{"compound": "SnSiO4", "space_group": "Cmmm", "system": "on the lattice of SnGeO4", "method": "HSEsol", "calculated min. direct gap [eV]": 2.905}
{"compound": "Nb5MoN6", "space_group": "P-6m2", "method": "GGA-PBE", "N(E) within ~0.4 eV of EF [states/eV per atom]": 0.199}
{"compound": "Ba3ZrSn2O9", "space_group": "P4/mmm", "method": "LAK", "calculated electronic band gap [eV]": 2.64}
{"compound": "Si3Ge5", "space_group": "Pmm2", "system": "ε_biax = +1.5% in the (100) plane", "method": "GGA-PBEsol", "lowest optical-branch frequency at the BZ center (negative for an imaginary mode) [1/cm]": 78.48}
{"compound": "hafnium titanate (HfTiO4)", "space_group": "C2/m", "system": "+2.4% (001) biaxial strain, out-of-plane dimension fixed", "method": "MACE-MPA-0 (machine-learned potential)", "energy relative to the unstrained structure [meV per atom]": 16.31, "average in-plane stress (tensile positive) [GPa]": 8.014}
{"compound": "Ca6PBiCl6", "space_group": "P4/mmm", "method": "GGA-PBE", "lowest optical-branch frequency at the BZ center (negative for an imaginary mode) [1/cm]": 44.73, "average high-frequency dielectric constant": 4.556, "mean long-wavelength refractive index": 2.135}
{"compound": "Cd2SeTe", "space_group": "R3m", "method": "GGA-PBEsol", "second-order elastic constant C33 [GPa]": 73.88, "second-order elastic constant C44 [GPa]": 12.47, "Poisson's ratio (Voigt–Reuss–Hill average)": 0.357, "longitudinal wave velocity of the polycrystalline aggregate [km s⁻¹]": 3.373, "isotropic aggregate VS [km s⁻¹]": 1.591, "Debye temperature derived from elastic moduli [K]": 169.4}
{"compound": "Fe4SnGe7", "space_group": "Amm2", "system": "ε_biax = +1% in the (100) plane", "method": "SevenNet-l3i5 (machine-learned potential)", "mean atomic volume [Å³ per atom]": 15.3}
{"compound": "2H-WSSe", "system": "ε_biax = +1% in the (0001) plane", "method": "GFN1-xTB (tight binding)", "remark": "doubtful: it relaxed to a cell whose proportions differ from the given one's by over 8%", "lowest optical-branch frequency at the BZ center (negative for an imaginary mode) [1/cm]": 22.74}
{"compound": "alpha-Ti", "space_group": "P63/mmc", "method": "GGA-PBE", "N(E) within ~0.2 eV of EF [states/eV per atom]": 1.088}
{"compound": "cubic perovskite rubidium lead iodide", "method": "GGA-PBE", "second-order elastic constant C44 [GPa]": 2.99, "Poisson's ratio (Voigt–Reuss–Hill average)": 0.317, "longitudinal wave velocity of the polycrystalline aggregate [km s⁻¹]": 2.326, "isotropic aggregate VS [km s⁻¹]": 1.204, "Debye temperature derived from elastic moduli [K]": 107.5}
{"compound": "Al3B5N8", "space_group": "Pmm2", "system": "at a pressure of 6 GPa", "method": "rev-vdW-DF2", "CBM effective mass [m₀]": 0.65}
{"compound": "La2WO6", "space_group": "I-42m", "method": "r²SCAN", "remark": "doubtful", "hole effective mass (harmonic mean over directions) [m₀]": 2.132}
{"compound": "CdTiCl6", "system": "2D sheet, in-plane εxx = εyy = +2.4%", "method": "GGA-PBE", "remark": "without LO-TO splitting", "highest Γ-point phonon frequency [1/cm]": 353}
{"compound": "GaBSb2", "space_group": "Cm", "method": "GGA-PBE", "density ρ [g/cc]": 6.575, "mean nearest-neighbour distance [Å]": 2.317, "unit cell dimension a [Å]": 6.176, "cell length b [Å]": 5.006, "c-axis lattice parameter [Å]": 5.675, "lattice angle β of the conventional cell [degrees]": 111.1}
{"compound": "ZrPtS2Se2", "system": "2D sheet, in-plane εxx = εyy = +1.5%", "method": "GFN1-xTB (tight binding)", "remark": "doubtful: this method may have relaxed the cell to another structure than the given one", "lowest optical-branch frequency at the BZ center (negative for an imaginary mode) [1/cm]": 52.76}
{"compound": "MoCrO3S3", "space_group": "Pm", "system": "at 1.5 GPa", "method": "PET-OMAD-S+D3(BJ) (machine-learned potential)", "mean atomic volume [Å³ per atom]": 17.4}
{"compound": "AlB5Sb6", "space_group": "P-62m", "method": "PET-OMAD-S (machine-learned potential)", "remark": "doubtful: it includes the strain energy of another functional's geometry", "enthalpy of formation [eV atom⁻¹]": 0.88}
{"compound": "Sr2GaNbO6", "space_group": "P4/mmm", "method": "LDA", "enthalpy of formation [eV atom⁻¹]": -3.10}
{"compound": "Ga3Al2InN3P3", "space_group": "P31m", "method": "GGA-PBE", "second-order elastic constant C44 [GPa]": 47.15, "Poisson's ratio (Voigt–Reuss–Hill average)": 0.277, "Vickers hardness (empirical model) [GPa]": 8.229, "longitudinal wave velocity of the polycrystalline aggregate [km s⁻¹]": 6.370, "isotropic aggregate VS [km s⁻¹]": 3.539, "Debye temperature derived from elastic moduli [K]": 462.7}
{"compound": "RuCoSi4", "space_group": "P4/mmm", "method": "GGA-PBE", "enthalpy of formation [eV atom⁻¹]": -0.36}
{"compound": "layered LiRhO2", "space_group": "R-3m", "method": "WC", "calculated min. direct gap [eV]": 1.442}
{"compound": "ZrNbCrN3", "space_group": "Imm2", "system": "ε_biax = -2.25% in the (001) plane", "method": "GGA-PBEsol", "mean atomic volume [Å³ per atom]": 10.1}
{"compound": "Sr2HfTiO6", "space_group": "Amm2", "system": "ε_biax = +1.5% in the (001) plane", "method": "BLYP+U", "remark": "doubtful", "CBM effective mass [m₀]": 1.83}